HSE predicts that nickel at an interstitial site (Niᵢ) in 4H-SiC (remark: a lower state may be missing; a further charge may be stable; this method missed its lab check) has a max. stable charge state q of 2 e and a lowest stable defect charge state of 0.00 e.

DD-RSH-CAM predicts that a substitutional bromine impurity (Br_Ge) in Ge-I (remark: a further charge may be stable; this method missed its lab check) has a max. stable charge state q of 1 e.